Relaxed structures from a DFT study of Cr on Al's site in InAl3P4 (P-43m)

They can include metastable forms and reference structures, such as a clean host or a free molecule. Learned potentials proposed many of the starting structures, and made any amorphous part.

A periodic cell (Al17CrIn6P24, charge +2, net moment 1 μB), relaxed in HSE06 with forces of up to 0.14 eV/Å left:
48
Lattice="-5.5794 -5.5794 5.5794 -5.5794 5.5794 5.5794 -5.5794 0 -11.1589" pbc="T T T"
P -7.033 1.515 -7.089
Al -8.357 -2.751 -5.604
In -11.143 -0.018 -5.561
In -5.528 -0.005 -5.587
Al -8.378 2.829 -5.56
P -9.712 -4.054 -4.068
P -12.612 -1.494 -4.075
P -7.02 -1.437 -4.148
P -9.698 1.46 -4.137
P -12.609 4.108 -4.124
Cr -11.162 -2.78 -2.786
Al -13.964 0.014 -2.759
Al -8.348 0.015 -2.828
Al -2.783 -0.022 -2.794
Al -11.156 2.78 -2.793
Al -5.581 2.785 -2.78
P -7.028 -4.116 -1.475
P -9.702 -1.493 -1.509
P -4.107 -1.47 -1.458
P -7.03 1.442 -1.457
P -9.701 4.107 -1.461
P -12.617 1.463 -1.448
Al -8.347 -2.813 -0.001
In -11.171 -0.019 -0.026
In -5.577 -0.024 -0.011
In -0.041 -0.007 -0.003
Al -8.364 2.769 -0.005
P -7.033 -1.463 1.444
P -9.691 1.422 1.434
P -7.04 4.112 1.448
P -9.696 -4.109 1.458
P -12.605 -1.444 1.458
P -4.12 1.464 1.473
Al -5.572 -2.792 2.771
Al -13.94 -0.024 2.819
Al -8.369 -0.033 2.787
Al -2.795 -0.031 2.755
Al -11.135 2.779 2.766
Al -5.606 2.777 2.806
P -7.037 -4.105 4.113
P -9.7 -1.467 4.127
P -4.131 -1.447 4.121
P -7.05 1.422 4.14
Al -8.384 -2.811 5.572
In -11.156 -0.019 5.576
Al -8.37 2.768 5.585
P -9.704 1.439 7.033
P -9.717 -1.441 9.717

A periodic cell (Al17CrIn6P24, charge +1, net moment 2 μB), relaxed in HSE06:
48
Lattice="-5.5794 -5.5794 5.5794 -5.5794 5.5794 5.5794 -5.5794 0 -11.1589" pbc="T T T"
P -7.038 1.489 -7.063
P -9.717 4.136 -7.018
Al -8.361 -2.757 -5.592
In -11.152 -0.009 -5.576
In -5.551 0.011 -5.592
Al -8.381 2.824 -5.564
P -9.713 -4.084 -4.087
P -12.616 -1.485 -4.083
P -7.027 -1.441 -4.141
P -9.709 1.458 -4.135
Cr -11.165 -2.785 -2.782
Al -13.967 0.018 -2.753
Al -8.354 0.021 -2.827
Al -2.79 -0.007 -2.79
Al -11.16 2.795 -2.789
Al -5.58 2.786 -2.783
P -7.019 -4.123 -1.459
P -9.703 -1.486 -1.495
P -4.12 -1.465 -1.46
P -7.037 1.446 -1.458
P -9.699 4.12 -1.456
P -12.615 1.462 -1.446
Al -8.353 -2.82 0.007
In -11.169 -0.007 -0.008
In -5.58 -0.013 -0.009
In -0.029 0.012 0.01
Al -8.366 2.779 -0.001
P -7.038 -1.461 1.448
P -9.697 1.435 1.444
P -9.702 -4.122 1.458
P -12.612 -1.445 1.461
P -4.142 1.458 1.459
P -7.042 4.116 1.457
Al -5.581 -2.794 2.783
Al -13.939 0 2.819
Al -8.369 -0.015 2.789
Al -2.803 -0.003 2.758
Al -11.148 2.787 2.774
Al -5.596 2.787 2.803
P -7.039 -4.121 4.121
P -9.7 -1.46 4.129
P -4.127 -1.448 4.121
P -7.045 1.436 4.137
Al -8.387 -2.819 5.573
In -11.158 -0.013 5.585
Al -8.375 2.781 5.581
P -9.703 1.446 7.037
P -7.038 4.12 7.035

A periodic cell (Al17CrIn6P24, net moment 3 μB), relaxed in HSE06:
48
Lattice="-5.5794 -5.5794 5.5794 -5.5794 5.5794 5.5794 -5.5794 0 -11.1589" pbc="T T T"
P -7.046 -1.438 -9.684
P -7.127 1.492 -7.059
P -9.721 -1.471 -7.004
Al -8.32 -2.783 -5.589
In -5.575 0.057 -5.645
Al -8.42 2.797 -5.566
In -11.164 -5.524 -5.519
In -11.192 -0.055 -5.522
P -6.99 -1.427 -4.16
P -9.619 -4.088 -4.096
P -9.724 1.44 -4.117
Cr -11.162 -2.809 -2.788
Al -8.33 0.011 -2.819
Al -2.791 0.002 -2.79
Al -11.16 2.794 -2.79
P -6.996 -4.128 -1.466
P -9.622 -1.495 -1.509
P -4.119 -1.461 -1.459
P -12.597 1.444 -1.463
P -7.024 1.464 -1.468
P -9.693 4.14 -1.474
In -11.129 -0.053 -0.061
Al -8.326 -2.803 -0.006
In -5.589 -0.008 -0.01
Al -8.371 2.792 -0.014
P -9.688 -4.122 1.435
P -12.598 -1.469 1.426
P -9.7 1.43 1.421
P -7.033 -1.454 1.463
P -4.164 1.453 1.467
P -7.043 4.12 1.457
Al -11.147 -2.794 2.768
Al -5.596 -2.791 2.81
Al -13.897 -0.007 2.781
Al -8.371 0.002 2.79
Al -2.844 -0.008 2.799
Al -11.136 2.788 2.76
Al -5.607 2.789 2.818
P -7.054 -4.12 4.145
P -9.709 -1.457 4.114
P -7.043 1.432 4.159
P -4.171 4.148 4.158
Al -8.414 -2.8 5.587
In -11.147 -0.008 5.588
Al -8.371 2.794 5.595
P -7.12 -1.491 7.091
P -9.718 1.468 7.05
Al -8.412 0.013 8.398

A periodic cell (Al17CrIn6P24, charge -1, net moment 4 μB), relaxed in HSE06:
48
Lattice="-5.5794 -5.5794 5.5794 -5.5794 5.5794 5.5794 -5.5794 0 -11.1589" pbc="T T T"
P -7.032 -1.423 -9.687
Al -8.38 0.031 -8.337
P -9.693 -1.462 -7.023
P -7.115 1.495 -6.987
In -11.128 -5.541 -5.554
Al -8.313 -2.811 -5.614
In -5.613 0.039 -5.607
Al -8.427 2.768 -5.542
P -9.629 -4.083 -4.171
P -7.015 -1.458 -4.13
P -9.735 1.417 -4.092
Cr -11.162 -2.785 -2.788
Al -8.368 -0.034 -2.765
Al -2.791 -0.003 -2.79
Al -11.16 2.79 -2.79
Al -5.595 2.787 -2.822
P -12.587 1.419 -1.489
P -7.036 1.463 -1.465
P -9.709 4.157 -1.471
P -7.023 -4.122 -1.447
P -9.616 -1.502 -1.401
P -4.118 -1.458 -1.445
Al -8.322 -2.784 0.047
In -11.127 -0.05 -0.03
In -5.59 0.002 -0.002
Al -8.387 2.8 -0.019
P -12.627 -1.458 1.443
P -9.711 1.457 1.443
P -4.138 1.458 1.448
P -7.043 4.122 1.444
P -9.699 -4.135 1.452
P -7.006 -1.444 1.498
Al -5.57 -2.793 2.821
Al -13.941 0.033 2.757
Al -8.372 0.019 2.791
Al -11.153 2.791 2.79
Al -5.588 2.792 2.79
P -7.044 -4.134 4.129
P -9.737 -1.448 4.082
P -7.031 1.458 4.136
P -4.145 4.121 4.131
Al -8.419 -2.783 5.535
In -5.612 -0.051 5.604
In -11.149 0.002 5.581
Al -8.354 2.8 5.6
P -7.122 -1.5 6.98
P -9.705 1.464 7.047
Al -8.373 -0.034 8.344

A periodic cell (Al17CrIn6P24, charge -2, net moment 5 μB), relaxed in HSE06:
48
Lattice="-5.5794 -5.5794 5.5794 -5.5794 5.5794 5.5794 -5.5794 0 -11.1589" pbc="T T T"
P -7.036 -1.443 -9.694
Al -8.386 -0.011 -8.318
P -9.719 -1.486 -7.002
P -7.101 1.422 -7.018
Al -8.36 -2.842 -5.561
In -5.63 0.011 -5.606
Al -8.381 2.737 -5.594
P -9.644 -4.155 -4.139
P -7.037 -1.465 -4.107
P -9.72 1.442 -4.109
Cr -11.164 -2.792 -2.787
Al -5.593 -2.788 -2.781
Al -8.367 0.001 -2.755
Al -2.792 0.007 -2.79
Al -11.159 2.781 -2.788
P -7.04 -4.133 -1.453
P -12.604 1.445 -1.474
P -7.009 1.487 -1.459
P -9.703 4.14 -1.463
P -4.128 -1.451 -1.448
P -9.63 -1.435 -1.434
Al -8.363 -2.752 -0.004
In -16.691 0.011 0.025
In -11.124 -0.03 -0.042
In -5.589 0.008 0.009
Al -8.383 2.798 -0.011
P -9.693 -4.138 1.431
P -12.597 -1.482 1.42
P -7.037 4.13 1.445
P -7.025 -1.448 1.49
P -4.121 1.45 1.456
P -9.716 1.472 1.461
Al -11.146 -2.789 2.75
Al -13.934 -0.01 2.735
Al -5.596 -2.789 2.83
Al -8.37 0.028 2.791
Al -5.573 2.795 2.78
P -7.049 -4.138 4.147
P -9.716 -1.45 4.091
P -7.026 1.476 4.12
P -4.125 4.111 4.11
Al -8.377 -2.752 5.585
In -11.149 0.008 5.571
In -5.615 -0.032 5.614
Al -8.36 2.801 5.591
P -7.109 -1.433 7.012
P -9.729 1.488 7.041
Al -8.375 -0.002 8.335

A periodic cell (Al17CrIn6P24, charge +3), relaxed in HSE06:
48
Lattice="-5.5794 -5.5794 5.5794 -5.5794 5.5794 5.5794 -5.5794 0 -11.1589" pbc="T T T"
P -6.943 1.583 -7.147
P -9.712 4.134 -7.016
Al -8.354 -2.719 -5.619
In -11.12 0.003 -5.591
In -5.5 -0.008 -5.565
Al -8.384 2.862 -5.543
P -7.036 -1.444 -4.144
P -9.699 1.459 -4.142
P -12.613 4.107 -4.12
P -9.809 -3.987 -3.999
P -12.553 -1.553 -4.007
Cr -11.164 -2.768 -2.783
Al -8.34 0.035 -2.847
Al -2.788 -0.016 -2.79
Al -11.158 2.79 -2.792
Al -5.588 2.783 -2.752
Al -13.981 0.032 -2.732
P -9.768 -1.551 -1.567
P -7.026 -4.101 -1.484
P -4.114 -1.465 -1.463
P -9.706 4.105 -1.457
P -7.042 1.428 -1.445
P -12.621 1.465 -1.441
Al -8.338 -2.844 0.024
In -11.202 0.004 0.009
In -5.561 -0.014 -0.008
In -0.082 -0.011 -0.02
Al -8.355 2.772 0.008
P -7.036 -1.454 1.432
P -9.68 1.414 1.431
P -9.711 -4.103 1.473
P -12.615 -1.441 1.481
P -4.136 1.477 1.484
P -7.044 4.116 1.459
Al -2.805 -0.019 2.72
Al -5.573 -2.795 2.75
Al -8.37 -0.037 2.788
Al -11.124 2.783 2.759
Al -5.62 2.782 2.819
Al -13.936 -0.018 2.86
P -7.03 -4.099 4.108
P -9.704 -1.455 4.145
P -4.128 -1.443 4.104
P -7.062 1.412 4.149
Al -8.404 -2.843 5.556
In -11.176 -0.012 5.581
Al -8.384 2.773 5.573
P -9.698 1.428 7.025

A periodic cell (Al17CrIn6P24, charge +3), relaxed in HSE06:
48
Lattice="-5.5794 -5.5794 5.5794 -5.5794 5.5794 5.5794 -5.5794 0 -11.1589" pbc="T T T"
P -7.035 1.505 -7.063
P -9.722 4.14 -7.008
Al -8.349 -2.753 -5.605
In -11.125 0.002 -5.601
In -5.521 0.01 -5.596
Al -8.389 2.81 -5.561
P -9.696 -4.055 -4.061
P -12.645 -1.509 -4.058
P -7.02 -1.44 -4.123
P -9.719 1.451 -4.121
P -12.606 4.123 -4.122
Cr -11.161 -2.784 -2.785
Al -8.354 0.018 -2.817
Al -2.776 -0.02 -2.785
Al -11.167 2.79 -2.788
Al -5.595 2.781 -2.791
P -7.027 -4.119 -1.468
P -9.711 -1.477 -1.497
P -7.042 1.449 -1.453
P -12.622 1.464 -1.453
P -9.707 4.107 -1.452
P -4.104 -1.453 -1.444
Al -8.356 -2.799 -0.021
In -11.194 -0.014 -0.014
In -5.579 -0.007 -0.023
In -0.037 0.004 0.004
Al -8.375 2.769 0.002
P -9.705 1.428 1.434
P -9.687 -4.107 1.476
P -12.622 -1.451 1.459
P -7.043 -1.454 1.456
P -4.116 1.47 1.481
P -7.051 4.112 1.451
Al -5.575 -2.789 2.773
Al -13.94 -0.033 2.826
Al -8.389 -0.021 2.776
Al -2.78 -0.023 2.767
Al -11.116 2.784 2.785
Al -5.596 2.788 2.806
P -7.023 -4.108 4.116
P -9.72 -1.464 4.118
P -4.125 -1.445 4.117
P -7.071 1.425 4.139
Al -8.386 -2.808 5.531
In -11.147 -0.026 5.593
Al -8.368 2.787 5.593
P -9.712 1.458 7.026
Al -8.402 0.027 8.403

A periodic cell (Al17CrIn6P24, charge -3), relaxed in HSE06:
48
Lattice="-5.5794 -5.5794 5.5794 -5.5794 5.5794 5.5794 -5.5794 0 -11.1589" pbc="T T T"
P -7.032 -1.444 -9.68
Al -8.368 0.011 -8.313
P -7.034 1.487 -7.061
P -9.695 -1.474 -6.989
In -5.61 0.013 -5.615
Al -8.373 2.75 -5.604
In -11.109 -5.555 -5.521
Al -8.352 -2.828 -5.538
In -11.188 -0.058 -5.51
P -9.682 -4.091 -4.07
P -12.61 -1.518 -4.057
P -7.011 -1.461 -4.112
P -9.699 1.428 -4.109
Cr -11.156 -2.824 -2.78
Al -13.929 -0.031 -2.799
Al -8.372 -0.04 -2.759
Al -2.783 0.013 -2.781
Al -11.155 2.767 -2.779
P -9.695 -1.524 -1.504
P -9.69 4.132 -1.459
P -7.014 -4.133 -1.445
P -4.107 -1.462 -1.443
P -12.602 1.426 -1.446
P -7.023 1.457 -1.45
Al -8.361 -2.771 -0.017
In -11.111 -0.067 -0.045
In -5.575 0 0.009
Al -8.369 2.794 -0.001
P -9.694 -4.132 1.442
P -12.613 -1.475 1.431
P -7.024 -1.458 1.477
P -4.127 1.444 1.467
P -9.706 1.451 1.454
P -7.031 4.124 1.465
Al -11.153 -2.792 2.779
Al -5.573 -2.798 2.824
Al -13.929 0.004 2.761
Al -8.36 0.021 2.798
Al -11.147 2.784 2.799
Al -5.572 2.778 2.802
P -9.695 -1.461 4.12
P -7.013 1.449 4.143
P -4.135 4.12 4.133
P -7.033 -4.134 4.158
Al -8.359 -2.777 5.62
In -11.142 -0.001 5.585
Al -8.347 2.784 5.604
P -9.703 1.459 7.051

A periodic cell (Al17CrIn6P24, charge +3, net moment 2 μB), relaxed in HSE06:
48
Lattice="-5.5794 -5.5794 5.5794 -5.5794 5.5794 5.5794 -5.5794 0 -11.1589" pbc="T T T"
P -7.042 1.506 -7.083
Al -8.365 -2.762 -5.593
In -11.151 -0.022 -5.571
In -5.533 -0.003 -5.573
Al -8.378 2.817 -5.564
P -9.707 -4.063 -4.065
P -12.608 -1.48 -4.091
P -7.019 -1.436 -4.143
P -9.702 1.469 -4.131
P -12.603 4.121 -4.126
Cr -11.165 -2.779 -2.782
Al -13.962 -0.012 -2.761
Al -8.358 -0.005 -2.824
Al -2.786 -0.021 -2.792
Al -11.161 2.788 -2.79
Al -5.587 2.788 -2.774
P -7.031 -4.102 -1.46
P -9.71 -1.475 -1.489
P -12.628 1.472 -1.453
P -7.045 1.45 -1.455
P -9.714 4.116 -1.452
P -4.112 -1.454 -1.447
Al -8.361 -2.799 0.001
In -11.173 -0.021 -0.015
In -5.587 -0.022 -0.01
In -0.039 -0.005 -0.008
Al -8.373 2.779 -0.004
P -7.037 -1.453 1.445
P -9.697 1.439 1.441
P -7.041 4.127 1.444
P -9.702 -4.099 1.464
P -12.615 -1.437 1.458
P -4.121 1.473 1.47
Al -5.582 -2.789 2.772
Al -13.942 -0.033 2.831
Al -8.372 -0.035 2.79
Al -2.799 -0.04 2.752
Al -11.134 2.783 2.781
Al -5.611 2.777 2.796
P -7.04 -4.098 4.116
P -9.702 -1.462 4.131
P -4.128 -1.442 4.125
P -7.051 1.44 4.14
P -4.144 4.137 4.139
Al -8.378 -2.802 5.576
In -11.153 -0.023 5.58
Al -8.364 2.783 5.589
P -9.695 1.455 7.04

A periodic cell (Al17CrIn6P24, charge -3, net moment 4 μB), relaxed in HSE06:
48
Lattice="-5.5794 -5.5794 5.5794 -5.5794 5.5794 5.5794 -5.5794 0 -11.1589" pbc="T T T"
P -7.038 -1.434 -9.689
Al -8.402 -0.001 -8.324
P -9.717 -1.486 -6.998
P -7.099 1.42 -7.02
In -11.122 -5.549 -5.551
Al -8.357 -2.854 -5.56
In -5.612 0.025 -5.61
Al -8.387 2.724 -5.597
P -9.648 -4.153 -4.13
P -7.025 -1.459 -4.124
P -9.721 1.44 -4.104
Cr -11.168 -2.789 -2.785
Al -5.589 -2.782 -2.793
Al -8.349 0.004 -2.757
Al -2.793 -0.01 -2.79
Al -11.164 2.771 -2.79
P -4.124 -1.458 -1.454
P -12.602 1.439 -1.469
P -7.005 1.487 -1.454
P -9.701 4.141 -1.474
P -7.021 -4.132 -1.446
P -9.627 -1.431 -1.441
Al -8.358 -2.744 -0.008
In -11.114 -0.032 -0.038
In -5.592 -0.023 0.001
Al -8.38 2.815 -0.017
P -9.687 -4.13 1.438
P -12.604 -1.482 1.414
P -4.142 1.447 1.448
P -7.023 -1.453 1.492
P -9.702 1.471 1.454
P -7.04 4.123 1.457
Al -11.152 -2.778 2.748
Al -13.918 -0.001 2.744
Al -5.59 -2.785 2.832
Al -8.373 0.007 2.789
Al -5.574 2.795 2.795
P -7.056 -4.132 4.143
P -9.719 -1.454 4.091
P -7.042 1.471 4.125
P -4.133 4.12 4.122
Al -8.381 -2.749 5.59
In -11.151 -0.024 5.577
In -5.62 -0.025 5.611
Al -8.359 2.811 5.599
P -7.109 -1.426 7.012
P -9.735 1.484 7.032
Al -8.387 0.007 8.335

A periodic cell (Al17CrIn6P24, charge +2, net moment 1 μB), relaxed in DD-RSH-CAM:
48
Lattice="-5.5794 -5.5794 5.5794 -5.5794 5.5794 5.5794 -5.5794 0 -11.1589" pbc="T T T"
P -7.061 1.472 -7.054
Al -8.347 -2.775 -5.596
In -11.138 -0.008 -5.58
In -5.533 -0.013 -5.592
Al -8.392 2.807 -5.566
P -9.688 -4.092 -4.099
P -7.023 -1.441 -4.139
P -9.705 1.459 -4.123
Cr -11.162 -2.776 -2.781
Al -8.339 0.018 -2.82
Al -2.785 -0.023 -2.796
Al -11.16 2.786 -2.789
Al -5.574 2.785 -2.787
P -7.027 -4.117 -1.468
P -9.667 -1.455 -1.464
P -4.105 -1.471 -1.463
P -12.617 1.456 -1.461
P -7.026 1.459 -1.456
P -9.69 4.112 -1.472
Al -8.339 -2.811 0.009
In -11.175 -0.004 -0.007
In -5.578 -0.023 -0.019
In -0.033 -0.005 0.004
Al -8.366 2.78 -0.007
P -12.608 -1.462 1.449
P -7.025 -1.456 1.449
P -9.684 1.439 1.446
P -9.696 -4.113 1.455
P -4.122 1.459 1.468
P -7.041 4.111 1.453
Al -5.581 -2.798 2.779
Al -13.925 -0.027 2.805
Al -8.368 -0.03 2.788
Al -2.809 -0.042 2.764
Al -11.14 2.778 2.775
Al -5.602 2.778 2.797
P -7.044 -4.112 4.116
P -9.705 -1.461 4.125
P -4.128 -1.468 4.125
P -7.051 1.437 4.128
Al -8.389 -2.809 5.569
In -11.156 -0.018 5.581
Al -8.367 2.775 5.583
P -7.059 -1.458 7.042
P -9.708 1.456 7.029
P -7.036 4.112 7.038
Al -8.395 0.015 8.386
P -9.713 -1.442 9.71

A periodic cell (Al17CrIn6P24, charge +1, net moment 2 μB), relaxed in DD-RSH-CAM with forces of up to 0.15 eV/Å left:
48
Lattice="-5.5794 -5.5794 5.5794 -5.5794 5.5794 5.5794 -5.5794 0 -11.1589" pbc="T T T"
P -7.062 1.471 -7.047
P -9.714 4.133 -7.023
Al -8.356 -2.759 -5.596
In -11.152 -0.005 -5.58
In -5.547 0.007 -5.59
Al -8.387 2.825 -5.559
P -9.694 -4.097 -4.099
P -7.029 -1.444 -4.138
P -9.71 1.459 -4.13
Cr -11.165 -2.782 -2.778
Al -13.973 0.024 -2.754
Al -8.346 0.028 -2.828
Al -2.79 -0.009 -2.789
Al -11.16 2.798 -2.79
Al -5.578 2.784 -2.785
P -7.019 -4.123 -1.459
P -9.677 -1.468 -1.477
P -4.118 -1.468 -1.463
P -12.614 1.463 -1.452
P -7.036 1.451 -1.457
P -9.695 4.117 -1.458
Al -8.344 -2.822 0.014
In -11.171 -0.003 -0.004
In -5.579 -0.014 -0.01
In -0.03 0.01 0.007
Al -8.365 2.78 0
P -9.693 1.439 1.448
P -9.698 -4.122 1.461
P -7.037 -1.459 1.453
P -12.612 -1.45 1.462
P -4.142 1.459 1.459
P -7.044 4.114 1.46
Al -5.583 -2.795 2.785
Al -13.933 -0.004 2.819
Al -8.369 -0.014 2.789
Al -2.811 -0.009 2.755
Al -11.149 2.787 2.775
Al -5.596 2.787 2.802
P -7.043 -4.12 4.12
P -9.702 -1.46 4.122
P -4.127 -1.454 4.12
P -7.049 1.441 4.133
Al -8.394 -2.819 5.567
In -11.158 -0.014 5.585
Al -8.376 2.782 5.58
P -9.705 1.452 7.037
P -7.042 4.118 7.036
P -7.06 -1.47 7.06

A periodic cell (Al17CrIn6P24, net moment 3 μB), relaxed in DD-RSH-CAM:
48
Lattice="-5.5794 -5.5794 5.5794 -5.5794 5.5794 5.5794 -5.5794 0 -11.1589" pbc="T T T"
P -7.05 -1.439 -9.683
P -9.721 -1.476 -7.005
P -7.148 1.482 -7.044
Al -8.311 -2.782 -5.597
In -5.575 0.054 -5.642
Al -8.43 2.799 -5.557
In -11.163 -5.527 -5.522
In -11.193 -0.051 -5.527
P -6.991 -1.429 -4.157
P -9.597 -4.099 -4.111
P -9.727 1.44 -4.11
Cr -11.162 -2.82 -2.789
Al -8.325 0.015 -2.817
Al -2.791 0.001 -2.789
Al -11.16 2.797 -2.79
P -6.998 -4.127 -1.465
P -9.612 -1.485 -1.502
P -4.116 -1.464 -1.462
P -12.595 1.444 -1.469
P -7.022 1.469 -1.468
P -9.689 4.138 -1.476
In -11.127 -0.049 -0.056
Al -8.323 -2.801 -0.003
In -5.589 -0.009 -0.01
Al -8.37 2.793 -0.013
P -9.685 -4.122 1.436
P -12.597 -1.473 1.427
P -9.697 1.436 1.426
P -7.033 -1.454 1.467
P -4.162 1.455 1.467
P -7.045 4.119 1.46
Al -11.145 -2.795 2.768
Al -5.599 -2.792 2.812
Al -13.891 -0.012 2.782
Al -8.371 0.003 2.79
Al -2.85 -0.012 2.798
Al -11.138 2.789 2.762
Al -5.607 2.789 2.816
P -7.057 -4.12 4.144
P -9.708 -1.457 4.109
P -7.046 1.437 4.155
P -4.169 4.145 4.154
Al -8.417 -2.798 5.584
In -11.148 -0.009 5.588
Al -8.371 2.795 5.595
P -9.72 1.473 7.05
P -7.132 -1.481 7.084
Al -8.418 0.018 8.397

A periodic cell (Al17CrIn6P24, charge -1, net moment 4 μB), relaxed in DD-RSH-CAM:
48
Lattice="-5.5794 -5.5794 5.5794 -5.5794 5.5794 5.5794 -5.5794 0 -11.1589" pbc="T T T"
P -7.036 -1.424 -9.686
Al -8.39 0.022 -8.335
P -9.695 -1.47 -7.021
P -7.134 1.473 -6.972
In -11.127 -5.55 -5.562
Al -8.306 -2.814 -5.618
In -5.613 0.03 -5.6
Al -8.434 2.765 -5.538
P -9.609 -4.105 -4.186
P -7.019 -1.462 -4.123
P -9.736 1.417 -4.085
Cr -11.162 -2.784 -2.788
Al -5.576 -2.789 -2.785
Al -8.358 -0.024 -2.761
Al -2.791 -0.005 -2.79
Al -11.161 2.793 -2.79
Al -5.592 2.785 -2.825
P -12.586 1.419 -1.495
P -7.031 1.471 -1.462
P -9.705 4.154 -1.473
P -7.026 -4.123 -1.446
P -9.596 -1.481 -1.384
P -4.115 -1.46 -1.448
In -11.125 -0.04 -0.022
In -5.588 0 -0.003
Al -8.387 2.802 -0.018
Al -8.314 -2.782 0.053
P -12.624 -1.465 1.44
P -9.708 1.465 1.45
P -4.136 1.457 1.448
P -7.045 4.121 1.447
P -9.694 -4.136 1.452
P -7.004 -1.442 1.505
Al -5.574 -2.794 2.824
Al -13.932 0.023 2.756
Al -8.372 0.022 2.791
Al -5.587 2.792 2.786
P -7.049 -4.134 4.13
P -9.739 -1.446 4.074
P -7.034 1.466 4.13
P -4.14 4.115 4.124
Al -8.427 -2.78 5.529
In -11.15 0.001 5.581
In -5.614 -0.041 5.596
Al -8.355 2.801 5.599
P -7.142 -1.478 6.963
P -9.71 1.472 7.044
Al -8.383 -0.025 8.34

A periodic cell (Al17CrIn6P24, charge -2, net moment 5 μB), relaxed in DD-RSH-CAM:
48
Lattice="-5.5794 -5.5794 5.5794 -5.5794 5.5794 5.5794 -5.5794 0 -11.1589" pbc="T T T"
P -7.039 -1.442 -9.691
Al -8.395 -0.017 -8.315
P -9.719 -1.494 -6.999
P -7.117 1.414 -7.011
Al -8.352 -2.846 -5.565
In -5.631 0.009 -5.604
Al -8.388 2.734 -5.59
P -9.628 -4.164 -4.146
P -7.039 -1.467 -4.104
P -9.721 1.441 -4.102
Cr -11.163 -2.791 -2.787
Al -5.595 -2.788 -2.778
Al -8.359 0.006 -2.751
Al -2.792 0.006 -2.79
Al -11.159 2.783 -2.788
P -7.043 -4.132 -1.453
P -4.125 -1.453 -1.451
P -12.603 1.443 -1.48
P -7.007 1.494 -1.458
P -9.699 4.14 -1.465
P -9.613 -1.426 -1.425
Al -8.355 -2.748 0.002
In -16.689 0.008 0.023
In -11.121 -0.026 -0.039
In -5.588 0.006 0.008
Al -8.383 2.8 -0.01
P -9.689 -4.137 1.43
P -12.597 -1.489 1.417
P -7.039 4.129 1.448
P -7.023 -1.447 1.497
P -9.715 1.477 1.464
P -4.119 1.45 1.456
Al -11.144 -2.79 2.746
Al -13.926 -0.016 2.733
Al -5.598 -2.79 2.833
Al -8.37 0.031 2.791
Al -5.571 2.794 2.778
P -7.054 -4.137 4.149
P -9.717 -1.45 4.083
P -7.027 1.481 4.117
P -4.123 4.108 4.106
Al -8.385 -2.748 5.579
In -11.15 0.006 5.571
In -5.618 -0.029 5.61
Al -8.36 2.803 5.59
P -7.125 -1.424 7.003
P -9.733 1.494 7.04
Al -8.383 0.003 8.331

A periodic cell (Al17CrIn6P24, charge +3), relaxed in DD-RSH-CAM:
48
Lattice="-5.5794 -5.5794 5.5794 -5.5794 5.5794 5.5794 -5.5794 0 -11.1589" pbc="T T T"
P -6.966 1.592 -7.162
Al -8.347 -2.711 -5.621
In -11.12 0.001 -5.592
In -5.499 0.005 -5.578
Al -8.391 2.867 -5.541
P -7.035 -1.434 -4.147
P -9.703 1.462 -4.137
P -9.784 -3.974 -3.981
P -12.564 -1.564 -4.002
Al -8.337 0.043 -2.855
Cr -11.166 -2.766 -2.783
Al -2.79 -0.02 -2.79
Al -11.16 2.799 -2.79
Al -5.587 2.785 -2.757
Al -13.983 0.039 -2.725
P -9.755 -1.565 -1.577
P -7.018 -4.11 -1.469
P -4.114 -1.472 -1.467
P -9.698 4.105 -1.458
P -15.29 -1.436 -1.432
P -7.048 1.438 -1.449
P -12.62 1.466 -1.444
Al -8.335 -2.855 0.029
In -11.201 0.001 0.008
In -5.576 -0.025 -0.018
In -0.081 0.003 -0.006
Al -8.357 2.772 0.012
P -7.043 -1.462 1.438
P -9.681 1.414 1.437
P -9.708 -4.107 1.476
P -12.62 -1.443 1.479
P -4.144 1.467 1.467
P -7.043 4.11 1.464
Al -2.811 -0.013 2.711
Al -5.575 -2.795 2.756
Al -8.369 -0.037 2.789
Al -11.133 2.782 2.76
Al -5.609 2.782 2.818
Al -13.929 -0.015 2.869
P -7.034 -4.105 4.106
P -9.697 -1.464 4.137
P -4.122 -1.446 4.104
P -7.059 1.415 4.143
Al -8.407 -2.854 5.552
In -11.162 -0.024 5.591
Al -8.382 2.77 5.569
P -9.694 1.437 7.029
P -7.043 4.109 7.038

A periodic cell (Al17CrIn6P24, charge +3), relaxed in DD-RSH-CAM:
48
Lattice="-5.5794 -5.5794 5.5794 -5.5794 5.5794 5.5794 -5.5794 0 -11.1589" pbc="T T T"
P -9.703 -1.452 -7.024
P -7.08 1.449 -7.019
Al -8.345 -2.769 -5.594
In -11.137 -0.01 -5.587
In -5.507 0.002 -5.59
Al -8.406 2.809 -5.564
P -9.675 -4.08 -4.083
P -7.012 -1.446 -4.117
P -9.726 1.454 -4.125
P -12.607 4.12 -4.121
Cr -11.174 -2.785 -2.766
Al -8.346 0.021 -2.831
Al -2.771 -0.011 -2.788
Al -11.166 2.788 -2.788
Al -5.59 2.786 -2.809
P -7.039 -4.108 -1.476
P -9.668 -1.441 -1.459
P -12.629 1.463 -1.467
P -7.035 1.462 -1.465
P -9.698 4.105 -1.461
P -4.086 -1.448 -1.438
Al -8.336 -2.785 -0.002
In -11.204 -0.005 -0.01
In -5.599 -0.013 -0.041
In -0.023 0.006 0.024
Al -8.38 2.769 -0.012
P -12.62 -1.461 1.449
P -9.702 1.44 1.439
P -7.069 4.113 1.443
P -9.676 -4.105 1.478
P -7.018 -1.443 1.485
P -4.104 1.478 1.491
Al -5.563 -2.792 2.798
Al -13.94 -0.038 2.803
Al -8.386 -0.01 2.778
Al -2.788 -0.042 2.776
Al -11.11 2.793 2.789
Al -5.613 2.788 2.796
P -7.024 -4.114 4.118
P -9.728 -1.455 4.102
P -7.075 1.435 4.141
P -4.151 4.129 4.132
Al -8.394 -2.801 5.511
In -11.143 -0.026 5.594
Al -8.363 2.788 5.608
P -7.098 -1.487 7.05
P -9.718 1.464 7.029
Al -8.406 0.009 8.385
